Calculations on ordered PdPtSi₀.₅Ge₁.₅ [I4mm] with PW91 (remark: doubtful: it includes the strain energy of another functional's geometry) yield a formation energy referenced to the I4mm phases of Pd₄SiGe₃ and Pt₄SiGe₃ of 3.501 meV atom⁻¹.